First-principles data

With LDA on r2SCAN+rVV10 geometries, we obtain for a short-circuited W(110)/ZrO$_{2}$(001)/W(110) capacitor with a polar Pca2_1 film (8 cation planes thick, bcc W strained to fit the film, abrupt single-domain model, polarization counted from cubic fluorite, with 1 O added for each outermost cation at its top interface, polarized toward the top interface) (remark: not checked against measurements) a shift of the top interface's electron barrier from the stoichiometric interface's of -0.54 eV.
With G0W0@ωB97X-D3(BJ)//ωB97X-D3(BJ), we obtain for gaseous SeO2Cl2 (name: dichlorodioxoselenium) a binding energy of occupied level 7 (counted from the highest, with levels of like energy grouped) of 14.0 eV, a binding energy of occupied level 8 (counted from the highest, with levels of like energy grouped) of 16.2 eV, a binding energy of occupied level 9 (counted from the highest, with levels of like energy grouped) of 16.9 eV and a binding energy of occupied level 10 (counted from the highest, with levels of like energy grouped) of 17.4 eV.
Calculations on an O atom (bonded to 1 In and 2 Ga; 3.80 Å from the defect) at an O vacancy holding one H (charge +1; as H on metal; the missing O was bonded to 1 In, 1 Ga and 1 Zn; nearest metals Ga at 1.9 Å, In at 2.1 Å, Zn at 2.2 Å, Ga at 3.5 Å and Zn at 3.6 Å) in amorphous oxide with a metal composition of In:Ga:Zn = 1:4:1 with HSE06 on r2SCAN geometries (remark: such values missed their lab check; a learned potential made the glass) yield a quadrupole coupling C_Q of ¹⁷O of 5.12 MHz.
Calculations on Pt$_{Al}$ in ordered In$_{0.25}$Al$_{0.75}$P in P$\bar{4}$3m (ordered alloy) with HSE06 (remark: spin-orbit coupling matters here, and is left out; less sure for a partly filled d or f shell; the host's gap may be too narrow) yield a transition level above valence band (+1/0) of 0.68 eV, a transition level below conduction band (+1/0) of 1.73 eV, a transition level above valence band (0/-1) of 1.24 eV, a transition level below conduction band (0/-1) of 1.16 eV, a transition level above valence band (-1/-2) of 1.96 eV and a transition level below conduction band (-1/-2) of 0.45 eV.
Calculations on an Al atom (bonded to 3 I, and to 3 O of the surface) of intact adsorbed AlI3 on hydroxylated α-Al2O3(0001), with 15.3 bridging OH per nm² (coverage 0.73 per nm²) with r2SCAN on r2SCAN+rVV10 geometries yield a Bader charge of Al (ground state) of 2.33 e, a Bader charge of Al (with the core hole, counting its charge) of 2.00 e and an adsorbate's gain of Bader electrons with the core hole (which overstates the charge transfer) of 0.28.
Calculations on germanium-doped cubic BN (space group F-43m), 3.12% B-site substitution, 2.7×10²¹ cm⁻³ (neutral dopants in a periodic supercell, undoped r2SCAN lattice parameters) with r2SCAN (remark: not checked against measurements) yield a mean linear lattice strain if the cell were freed of 0.914 %, a linear lattice strain per dopant density of 3.44 Å³ and a calculated change in the band gap from the dopants' lattice strain alone of -0.036 eV.
Calculations on the reaction AlMe3 → AlMe2* + Me* (dissociative adsorption) on bare MgO(100) surface (surface supercell of 1.41 nm²) with rev-vdW-DF2//r2SCAN+rVV10 (remark: not checked against measurements) yield an adsorption energy before reaction (negative if bound) of -1.66 eV and a reaction energy (from the separated reactants to the product) of 0.30 eV.
Calculations on Al-doped wurtzite ZnO with Al on 8.33% of cation sites and charge-compensating vacancies on 4.17% of cation sites (zero stress, single Zn$_{42}$Al$_{4}$O$_{48}$ SQS, homogeneous polarization switching via the nonpolar h-BN-like phase) with r2SCAN+rVV10 (remark: this method missed its lab check; real films switch at far lower fields) yield an intrinsic coercive field from the path's steepest slope (forward) of 16.3 MV/cm and an intrinsic coercive field from the path's steepest slope (backward) of 15.4 MV/cm.
Calculations on a C atom (in C4H12O4Ti; bonded to 3 H and O; C-O 1.42 Å) of reacted Ti(OMe)4 (turned into C4H13O5Ti (with OH from the slab, on Si)) on (OH + H)/Si(100)-(2×1) (one pair per dimer, all OH on one side of the row) (surface concentration Γ = 0.85 nm⁻²) with PBEsol ΔSCF on r2SCAN+rVV10 geometries (remark: not checked against measurements; the surface is metastable, as it has a lower form; other products may be lower) yield a core-level C 1s binding-energy shift (relative to C bonded to 3 H and O in gaseous Ti(OMe)4) of -1.31 eV.
With r2SCAN + T-matrix and Boltzmann transport, we obtain for Ti$_{Al}$ in AlN (charge state -1, 2 unpaired electrons, free-carrier scattering neglected, defect concentration 1 × 10²⁰ cm⁻³, directionally averaged) (remark: this method missed its lab check on dopants that give free carriers; the defect's scattering is probably a little low; leaves out scattering by the defect's spin or reorientation) a lattice thermal conductivity at 300 K (free paths limited by boundaries to 20 nm) of 28.6 W/(m K), a lattice thermal conductivity at 300 K (free paths limited by boundaries to 100 nm) of 58.3 W/(m K) and a lattice thermal conductivity at 300 K (free paths limited by boundaries to 1000 nm) of 95.8 W/(m K).
Calculations on the band of the up-and-down vibration of H bonded to three Mo (mixed with the in-plane vibration of H bonded to three Mo; the higher in wavenumber of 2 such; one mode per cell) at the reacting site after the step SiH3* → SiH2* + H* (earlier: SiH4 dissociates at its bond to H) on bare Mo(110) (1.1 nm² cell) with rev-vdW-DF2 (remark: not checked against measurements; the product may have lower forms) yield an infrared intensity (per cell, field normal to the surface) of 0.2 km/mol.
With ωB97M-V/SMD//B3LYP-D4, we obtain for OH⁻-induced Si–Si cleavage of Si(SiH$_{3}$)(OH)$_{2}$-SiH$_{3}$ in water (cluster model for Si) (associative pathway, 4 additional explicit waters, etchant concentration 1 mol/L) (remark: this method missed its lab check) an electronic energy of the product complex relative to the separated reactants of -186.5 kJ/mol.